Computed values

AM05 predicts that Ca6Pd2SbAu3 in Immm (remark: doubtful: it includes the strain energy of another functional's geometry) has an excess enthalpy over a mechanical mixture of Fm-3m Ca2PdAu and Fm-3m Ca2SbAu of 20.80 meV/atom.